First-principles data

[r2SCAN molecular dynamics] F-bearing amorphous SiO2, rearranged, one impact of a neutral 25 eV Xe atom, incident along the normal, on a line that passes 0.56 Å from F 1.4 Å below the top and 0.92 Å from Si 2.3 Å below the top, slab at 0 K, depths below the host's highest atom, negative above it (remark: one trajectory, not a mean; a learned potential made the glass): distance between the projectile and the closest atom at time 1.3 fs = 3.60 Å, distance between the projectile and the closest atom at time 11.6 fs = 2.98 Å, distance between the projectile and the closest atom at time 22.4 fs = 2.39 Å, distance between the projectile and the closest atom at time 33.9 fs = 2.05 Å, distance between the projectile and the closest atom at time 47.1 fs = 2.29 Å, distance between the projectile and the closest atom at time 63.3 fs = 2.14 Å